According to HSE06, Cr on Sn's site in rutile SnO2 in P42/mnm (charge +2, spin 1, about C2v symmetry, nucleus: Cr with 6 O at 1.67 to 2.26 Å, part of the defect and with the most spin) (remark: transition-metal guests' couplings missed their lab check; the orbital term is left out, and may be large) has a principal ⁵³Cr hyperfine value (smallest in size) of -2.48 MHz, a principal ⁵³Cr hyperfine value (middle in size) of 3.18 MHz, a principal ⁵³Cr hyperfine value (largest in size) of 40.9 MHz and a core-polarization part of the isotropic ⁵³Cr hyperfine coupling of 34.3 MHz.